Computed values

| Compound | Case | Method | Remark | Result |
|---|---|---|---|---|
| a-SiO₂ with 4.1 surface OH sites per nm² | etch step (*O)3SiF + PF5(g) → (*O)2SiF2 + *OPF4 (PF5 breaking the Si-O back bond), Si site, starting coordination 1 F (1.58 Å) + 3 O (1.60, 1.61, 1.63 Å), rupture of the 1.60 Å bond, lateral cell area 1.45 nm² | r²SCAN+rVV10 | one patch of a glass that a learned potential made; one site of one small amorphous model; the reference surface relaxed to a lower form; the surface is metastable, as it has a lower form; so low a frequency is only rough | transition-state imaginary frequency ν‡ (lower limit) 47 cm^-1 |
| 2H-aluminum nitride | scandium–yttrium complex (Sc_Al–Y_Al), charge -1, spin 1/2, about C1 symmetry, nucleus: Al with 4 N at 1.85 to 1.90 Å, 5.4 Å from the atom with the most spin | DD-PBE0 on HSE06 geometries | - | ²⁷Al nuclear quadrupole coupling constant (NQCC) -2.77 MHz; atomic spin population (Voronoi partitioning) 0.004 electrons |